crystal & system & theory & remark & Eth (thermochemical, 0 K) [eV] \\
\hline
the gas-phase dissociative electron attachment e⁻ + SiH3(NC4H8) → SiH3 + NC4H8⁻ & ligand: pyrrolidino & ωB97M-V//ωB97X-D3(BJ) & not checked against measurements & 3.30 \\